Computed values

| Compound | Case | Functional | Remark | log10 of the uptake rate ratio of Cu(111) to SiO2 at 250 °C |
|---|---|---|---|---|
| bare Cu(111) versus amorphous SiO2 with 4.1 OH per nm² | initial uptake of MoCl5 after the inhibitor bis(dimethylamino)dimethylsilane (100 Pa; a full layer wherever it stays), precursor at 10 Pa | transition-state theory on rev-vdW-DF2//r2SCAN+rVV10 (no better than guessing on published processes) | this method missed its lab check on sticking probabilities; first steps on ideal surfaces, not a film's selectivity; one patch of a glass that a learned potential made; the slab has a lower form; this approach missed its lab check on selectivity | 9.2 |